First-principles data

crystal  space group  method  formation energy per atom [eV per atom]
V$_2$WMoS$_8$  Pmm2  optB88-vdW  -1.11
spinel ZnCo$_2$S$_4$  -  RPBE  -0.51